When the band of the antisymmetric Hf-Cl stretch of Cl bonded to Hf (2 modes per cell) at the reacting site after the step Si-H* + HfCl4 → Si-HfCl3* + HCl on H-terminated Si(110) (one H per surface Si atom) (1.3 nm² surface cell) is calculated with r²SCAN+rVV10 (remark: the product may have lower forms), the harmonic freq. (intensity-weighted avg.) is 394 1/cm.